Calculated properties

Nb substituting for Ti in amorphous Ti$_{42}$Si$_8$N$_{50}$, site-averaged; RPBE on r²SCAN geometries (remark: not checked against measurements; a learned potential made the glass; other atoms move most in some hops; sites were chosen for an easy hop of the host's atom); vacancy-mechanism activation energy referenced to Ti self-diffusion, ΔE$_m$ − E$_b$ with E$_b$ positive for attraction 0.22 eV
Pd substituting for Ti in amorphous TiB$_2$, site-averaged; RPBE on r²SCAN geometries (remark: not checked against measurements; a learned potential made the glass; some hops end in hardly any well; some hops differ from the host atom's; sites were chosen for an easy hop of the host's atom); vacancy-mechanism activation energy referenced to Ti self-diffusion, ΔE$_m$ − E$_b$ with E$_b$ positive for attraction -0.99 eV